DFT results

Q: What does RPBE//rev-vdW-DF2 give for the reaction Ru(C2H5)Cp(CO)* → Ru(C2H5)(CO)* + (Cp)* on Ru(10-15) (remark: the barrier may be too low, as DFT didn't follow the whole path; the barrier may be far too high, as the path may not begin at the reactant's lowest pose)?
A: The intrinsic activation energy of the surface step, from the adsorbed reactant is 0.32 eV.

Task: estimate the r2SCAN+rVV10//rev-vdW-DF2 result for Zn(C2H5)2* → Zn(C2H5)* + C2H5* on Ir(111) precovered with 15.5 Zn atoms/nm² (1.03 nm² of surface per periodic cell) (remark: the same calculation in rev-vdW-DF2 missed its lab check on clean surfaces' barriers).
Answer: intrinsic activation energy of the surface step, from the adsorbed reactant 0.05 eV, transition-state energy referenced to the vapor-phase reactant -0.67 eV and difference in gas-referenced transition-state energy between the covered and clean surfaces (covered − clean) 1.74 eV

Task: estimate the optB88-vdW//rev-vdW-DF2 result for the reaction Mo((CH3)3CN)2(N(CH3)2)2* → Mo((CH3)3CN)(N(CH3)2)2* + (CH3)3CN* on Mo(110) precovered with 3.4 N(CH3)2 per nm² (1.75 nm² of surface per periodic cell) (remark: the same calculation in rev-vdW-DF2 missed its lab check on clean surfaces' barriers).
Answer: intrinsic activation energy of the surface step, from the adsorbed reactant 1.32 eV and transition-state energy referenced to the vapor-phase reactant 0.41 eV

Q: What does rev-vdW-DF2 give for the reaction Al(CH3CH(CH2)CH3)3* → Al(CH3CH(CH2)CH3)2* + CH3CH(CH2)CH3* on Al-terminated θ-CuAl2(001) precovered with 1.6 acac per nm² (1.83 nm² cell, acac: acetylacetonate) (remark: this method missed its lab check on clean surfaces' barriers; only an estimate, as no saddle converged)?
A: The intrinsic activation energy of the surface step, from the adsorbed reactant is 0.35 eV and the transition-state energy referenced to the vapor-phase reactant is -0.59 eV.